DFT results

1. cadmium metaborate (0 1 0) surface in Pccn: r²SCAN E_surf 0.43 J/m²
2. PbBO3 (0001) surface in R-3: r²SCAN E_surf 0.43 J/m²
3. In9AlSb2As8 (1 3 0) surface in P-4: r2SCAN+rVV10 (remark: perhaps lowered by a distortion) E_surf 0.74 J/m²
4. Zr3Pt2CuInSn2 (0 1 0) surface in Imm2: r²SCAN E_surf 1.84 J/m²
5. CdPdSn2O6 (0 2 1) surface in Cmmm: r2SCAN+rVV10 E_surf 1.34 J/m²
6. T2-phase Ta5GeB2 (1 1 4) surface: r²SCAN E_surf 2.99 J/m²
7. Ba4O3 in R-3m, (0001) surface: r2SCAN+rVV10 E_surf 0.56 J/m²
8. TiSi39C40 (0 1 0) surface in Cm: r²SCAN E_surf 2.91 J/m²
9. Zr4W3Mo3Re2 in C2/m, (101) surface: r²SCAN E_surf 3.05 J/m²
10. NdBeSiBN4 (10-10) surface in P31c: r²SCAN E_surf 1.59 J/m²
11. Sc2Fe3Co in P63/mmc, (10-12) surface: r²SCAN E_surf 2.15 J/m²
12. CuCoAl2O6 (01-12) surface in R3: r2SCAN+U (remark: may be polar) E_surf 1.54 J/m²
13. Li4CuGaSe4 in P21/m, (001) surface: r²SCAN E_surf 0.29 J/m²
14. KSc3O5 in Pnma, (100) surface: r²SCAN E_surf 0.82 J/m²
15. NaBiTeS (10-17) surface in R3m: r2SCAN+rVV10 E_surf 0.45 J/m²
16. Y2Ni2O7 in Fd-3m, (110) surface, no spin: r²SCAN (remark: may be polar) E_surf 1.51 J/m²
17. In3GeO6 (0 1 1) surface in Cmc21: r²SCAN E_surf 0.46 J/m²
18. Th5N4H8 (0001) surface in R-3m: r²SCAN E_surf 0.48 J/m²
19. Cu2ZnSe2 (2 1 1) surface in P-4m2: r²SCAN (remark: perhaps lowered by a distortion) E_surf 0.24 J/m²
20. SnNbO4 in Cmmm, (201) surface: r2SCAN+rVV10 (remark: perhaps lowered by a distortion) E_surf 0.51 J/m²
21. copper selenophosphate (1 1 0) surface in I-42m: r²SCAN (remark: may be polar) E_surf 0.35 J/m²
22. Ba16TiOsW6O40 in P1, (001) surface: r²SCAN E_surf 0.49 J/m²
23. Zr2AlGeSi2 in Amm2, (001) surface: r²SCAN E_surf 1.75 J/m²
24. PON in I212121, (101) surface: r²SCAN (remark: may be polar) E_surf 2.02 J/m²
25. Zn3BeS4 (1 1 0) surface in I-42m: r²SCAN E_surf 0.58 J/m²
26. TaNb2SnC2 (0001) surface in P63/mmc: r²SCAN E_surf 1.40 J/m²
27. SrLaMgTaO6 in Pc, (010) surface: r²SCAN E_surf 1.37 J/m²
28. GeSb2Se4 (0001) surface in R3m: r2SCAN+rVV10 E_surf 0.18 J/m²
29. Mg3Se2S (3 1 0) surface in Cmc21: r2SCAN+rVV10 E_surf 0.63 J/m²
30. Sr3MgZnAs2Se2 (11-20) surface in R3m: r2SCAN+rVV10 E_surf 0.89 J/m²
31. ZrNbFe3Rh in R3m, (10-14) surface: r²SCAN E_surf 2.44 J/m²
32. Tl2Cd23Be5S30 (0 1 -1) surface in P1: r²SCAN (remark: may be polar) E_surf 0.60 J/m²